DFT results

Hf0.41Zr0.32Al0.27Ox glass
functional: DFT-r2SCAN
remark: a learned potential made the glass
static k value: 18.2

S0.67Si0.2Ge0.13 glass
functional: a learned potential
ρ: 1.841 g/cm3
number of atoms per unit volume: 30.34 atoms/nm³
⟨r⟩: 2.678

InAlGaOx glass (In:Al:Ga = 64:20:16)
functional: r2SCAN+rVV10
remark: a learned potential made the glass
ρ: 5.932 g/cm3
Young's modulus E: 108 GPa
cation coordination number (mean): 5.20
mean bond length: 2.052 Å
ΔE_f: -2.09 eV atom⁻¹

Zr0.84W0.16Ox glass
functional: DFT-r2SCAN
remark: a learned potential made the glass
static k value: 20.8